We ran transition-state theory on optB88-vdW//r2SCAN+rVV10 on the reaction O-H* + Si2H6 → O-SiH2(SiH3)* + H2 on amorphous SiO2 with 4.1 OH per 100 Å² of surface (supercell area 1.45 nm², p_gas = 10 Pa) (remark: r2SCAN+rVV10 missed its lab check on sticking probabilities; one patch of a glass that a learned potential made; the slab has a lower form) and found that its Arrhenius activation energy of the reaction from the adsorbed state (250 °C) is 1.43 eV, its log10 of the rate constant of the reaction from the adsorbed state in s⁻¹ (250 °C) is -3.1, its log10 of the reverse rate constant in s⁻¹ (250 °C) is -11.5 and its log10 of the reaction probability per collision (250 °C) is -12.7.

We ran transition-state theory on r2SCAN+rVV10 on the reaction HfCpCl3 → C5H4Cl3Hf* + H* (by C-H scission; HfCpCl3 = trichloro(cyclopentadienyl)hafnium) on clean (110) facet of W (supercell area 1.13 nm², p_gas = 10 Pa) (remark: this method missed its lab check on sticking probabilities; a lower path may exist; the adsorbed molecule has a nearly broken bond; with estimated vibrations) and found that its Arrhenius activation energy of the reaction from the adsorbed state (250 °C) is 0.38 eV, its log10 of the prefactor of the reaction from the adsorbed state in s⁻¹ (250 °C) is 12.7 and its log10 of the rate constant of the reaction from the adsorbed state in s⁻¹ (250 °C) is 9.0.

We ran transition-state theory on ωB97M-V//r2SCAN+rVV10 on the reaction Ru(tmm)(CO)3 → Ru(tmm)(CO)2* + CO (Ru(tmm)(CO)3 = tricarbonyl(trimethylenemethane)ruthenium) on beta-Si3N4 (0001) with 6.0 OH and 6.0 NH groups per nm² (supercell area 1.50 nm², p_gas = 10 Pa) (remark: r2SCAN+rVV10 missed its lab check on sticking probabilities; the slab has a lower form; with estimated vibrations) and found that its Arrhenius activation energy of the reaction from the adsorbed state (250 °C) is 1.73 eV, its log10 of the rate constant of the reaction from the adsorbed state in s⁻¹ (250 °C) is -3.3, its log10 of the reverse rate constant in s⁻¹ (250 °C) is 6.3 and its log10 of the reaction probability per collision (250 °C) is -14.9.

We ran transition-state theory on ωB97M-V//r2SCAN+rVV10 on the reaction O-H* + Hf(OtBu)4 → O-Hf(OtBu)3* + tBuOH (Hf(OtBu)4 = tetrakis(tert-butoxo)hafnium) at a full inhibitor layer of acetylacetone (enol) (bound by Hacac + OH* → C5H7O2* + H2O; 3.3 per nm²), less one molecule per cell, on amorphous HfO2 with 6.7 OH per nm² (1.19 nm² cell, gas at 10 Pa) (remark: not checked against measurements; a surface atom is drawn up, over an unknown barrier; an unconfirmed saddle; crowded by its periodic images; one patch of a glass that a learned potential made; with estimated vibrations) and found that its Arrhenius activation energy of the reaction from the adsorbed state (250 °C) is 1.94 eV and its log10 of the rate constant of the reaction from the adsorbed state in s⁻¹ (250 °C) is -10.0.

We ran transition-state theory on r2SCAN+rVV10 on the reaction O-H* + MoF6 → O-MoF5* + HF at a full inhibitor layer of (dimethylamino)trimethylsilane (bound by SiMe3(NMe2) + H* → SiC3H9* + C2H7N; 2.7 per nm²), less one molecule per cell, on amorphous Al2O3 with 7.2 OH per 100 Å² of surface (supercell area 1.11 nm², p_gas = 10 Pa) (remark: not checked against measurements; one patch of a glass that a learned potential made; the slab has a lower form; with estimated vibrations) and found that its Arrhenius activation energy of the reaction from the adsorbed state (400 °C) is 0.66 eV, its log10 of the prefactor of the reaction from the adsorbed state in s⁻¹ (400 °C) is 13.2, its log10 of the rate constant of the reaction from the adsorbed state in s⁻¹ (400 °C) is 8.3, its log10 of the reverse rate constant in s⁻¹ (400 °C) is 5.2 and its log10 of the reaction probability per collision (400 °C) is -2.1.

When the reaction O-H* + MoCl5 → O-MoCl4* + HCl at a full inhibitor layer of acetylacetone (enol) (bound by Hacac + OH* → C5H7O2* + H2O; 2.8 per nm²), less one molecule per cell, on model native oxide of Cu: Cu2O(100), bridging OH coverage 5.6 per nm² (supercell area 1.43 nm², p_gas = 10 Pa) is calculated with transition-state theory on HSE06-D3(BJ)//r2SCAN+rVV10 (remark: not checked against measurements; an unconfirmed saddle; its electronic state is in doubt; with estimated vibrations), the Arrhenius activation energy of the reaction from the adsorbed state (400 °C) is 1.17 eV, the log10 of the rate constant of the reaction from the adsorbed state in s⁻¹ (400 °C) is 4.4 and the log10 of the reaction probability per collision (400 °C) is 0.0.

When the reaction HfCl4 → HfCl3* + Cl* at a full inhibitor layer of benzenethiol (bound by PhSH → C6H5* + S* + ½ H2; 1.9 per nm²) on clean (0001) facet of Ru (supercell area 1.57 nm², p_gas = 10 Pa) is calculated with transition-state theory on optB88-vdW//r2SCAN+rVV10 (remark: not checked against measurements; a higher saddle may lie on the way; from a constrained structure, not a true saddle; the inhibitors move aside, over an unknown barrier; with estimated vibrations), the Arrhenius activation energy of the reaction from the adsorbed state (250 °C) is 0.36 eV, the log10 of the rate constant of the reaction from the adsorbed state in s⁻¹ (250 °C) is 9.7, the log10 of the reverse rate constant in s⁻¹ (250 °C) is 8.9 and the log10 of the forward rate per site in s⁻¹, ignoring the reverse reaction (250 °C) is 3.1.

We ran transition-state theory on r2SCAN+rVV10 on the reaction O-H* + HfCl4 → O-HfCl3* + HCl at a full inhibitor layer of butanethiol (bound by BuSH + OH* → C4H9S* + H2O; 3.0 per nm²), less one molecule per cell, on hydroxylated m-ZrO2(-111), bridging OH coverage 4.5 nm⁻² (supercell area 1.33 nm², p_gas = 10 Pa) (remark: not checked against measurements; from a constrained structure, not a true saddle; the products lie above the transition state; with estimated vibrations) and found that its Arrhenius activation energy of the reaction from the adsorbed state (250 °C) is 0.79 eV, its log10 of the prefactor of the reaction from the adsorbed state in s⁻¹ (250 °C) is 13.1, its log10 of the rate constant of the reaction from the adsorbed state in s⁻¹ (250 °C) is 5.5 and its log10 of the reaction probability per collision (250 °C) is 0.0.

When the reaction F* + SiMe3(NMe2) → NMe2* + SiMe3F (SiMe3(NMe2) = (dimethylamino)trimethylsilane) on TiN(111) fully covered by F atoms sitting where the next N layer would be (supercell area 0.93 nm², p_gas = 10 Pa) is calculated with transition-state theory on rev-vdW-DF2//r2SCAN+rVV10 (remark: this method missed its lab check on sticking probabilities; a higher saddle may lie on the way; a structure isn't fully relaxed), the Arrhenius activation energy of the reaction from the adsorbed state (250 °C) is 3.10 eV, the log10 of the rate constant of the reaction from the adsorbed state in s⁻¹ (250 °C) is -21.1 and the log10 of the reaction probability per collision (250 °C) is -34.8.